DFT results

Task: estimate the r2SCAN+rVV10 result for Y2PdSi (space group Amm2).
Answer: mean atomic volume 22.3 Å³/atom